Computed values

r2SCAN+rVV10 predicts that CoGeV [F-43m] has a calculated largest spacing between adjacent energy levels near the Fermi level of 0.933 eV and a calculated energy of the lowest unoccupied state relative to the highest occupied state of 0.933 eV.
r²SCAN predicts that Sn_Hf (site 1 of 2) in ordered Sr0.75Ca0.25HfO3 [Pm] (1 out of 8) has a calculated largest spacing between adjacent energy levels near the Fermi level of 4.999 eV and a calculated energy of the lowest unoccupied state relative to the highest occupied state of 4.999 eV.
HISS predicts that Nb_Ag (q = 0) (site 2 of 3) in ordered Ag3Ta0.5Nb0.5S4 [P-4m2] (32-atom host supercell) (remark: doubtful) has a calculated largest spacing between adjacent energy levels near the Fermi level of 1.611 eV.
sX-LDA predicts that Na substituting for Hf in HfSiO4 [I41/amd] (25% Na) has a calculated largest spacing between adjacent energy levels near the Fermi level of 3.283 eV, a calculated energy of the lowest unoccupied state relative to the highest occupied state of 0.529 eV, a total spin moment per cell of 3 μB and a max. atomic spin moment m_s of 0.512 μB. Experimentally, undoped HfSiO4 (amorphous) has a band gap of 6.0 eV.
HSE gives a neutral N vacancy (site 1 of 3) in In4N3P [Pm] (32-atom cell) a calculated largest spacing between adjacent energy levels near the Fermi level of 0.587 eV and a calculated energy of the lowest unoccupied state relative to the highest occupied state of 0.000 eV.
B1WC gives Si_Bi in BiCl6Li2Rb [R-3] (1 out of 4) a calculated largest spacing between adjacent energy levels near the Fermi level of 2.362 eV, a calculated energy of the lowest unoccupied state relative to the highest occupied state of 1.340 eV, a total spin moment per cell of 1 μB and a max. atomic spin moment m_s of 0.308 μB.
HISS gives Ge_Sb (5-fold site) in a sheet of FInS4Sb2 (1 out of 8) a calculated largest spacing between adjacent energy levels near the Fermi level of 1.607 eV, a calculated energy of the lowest unoccupied state relative to the highest occupied state of 1.607 eV, a total spin moment per cell of 1 μB and a max. atomic spin moment m_s of 0.252 μB.
PBE0 predicts that V_In (q = 0) (site 2 of 4) in ordered In0.8Al0.2P0.8Sb0.2 [Cm] (30-atom host supercell) has a calculated largest spacing between adjacent energy levels near the Fermi level of 0.519 eV, a calculated energy of the lowest unoccupied state relative to the highest occupied state of 0.000 eV and a max. atomic spin moment m_s of 0.204 μB.
AM05 gives BiLiO6Sc2 [R3] a calculated largest spacing between adjacent energy levels near the Fermi level of 2.212 eV and a calculated energy of the lowest unoccupied state relative to the highest occupied state of 2.212 eV.
HSE gives Bi_S (q = 0) in a sheet of Bi2S2Se (35-atom host supercell) a calculated largest spacing between adjacent energy levels near the Fermi level of 0.917 eV, a calculated energy of the lowest unoccupied state relative to the highest occupied state of 0.231 eV, a total spin moment per cell of 1 μB and a max. atomic spin moment m_s of 0.303 μB.
HSE predicts that Cd2PbTe3 [Pmn21] has a calculated largest spacing between adjacent energy levels near the Fermi level of 1.774 eV and a calculated energy of the lowest unoccupied state relative to the highest occupied state of 1.774 eV.
HSE predicts that PtSe8Sn2Ti [P3m1] has a calculated largest spacing between adjacent energy levels near the Fermi level of 0.369 eV and a calculated energy of the lowest unoccupied state relative to the highest occupied state of 0.369 eV.
r2SCAN+rVV10 gives rhombohedral BaBiO3 a calculated largest spacing between adjacent energy levels near the Fermi level of 0.358 eV and a calculated energy of the lowest unoccupied state relative to the highest occupied state of 0.358 eV.
DD-r2SCANH gives As substituting for P (3-fold site) in BaP3 [C2/m] (1 in 24) a calculated largest spacing between adjacent energy levels near the Fermi level of 1.335 eV and a calculated energy of the lowest unoccupied state relative to the highest occupied state of 1.335 eV.
HSE predicts that V_Ca (q = 0) in CaCrH6Na [F-43m] (36-atom host supercell) (remark: doubtful) has a calculated largest spacing between adjacent energy levels near the Fermi level of 1.746 eV.
r²SCAN gives Be substituting for Si in Zn2SiO4 [I-42d] (1 in 6) a calculated largest spacing between adjacent energy levels near the Fermi level of 2.828 eV and a calculated energy of the lowest unoccupied state relative to the highest occupied state of 0.340 eV. Experimentally, undoped Zn2SiO4 (willemite, R-3) has a band gap of 5.4 eV.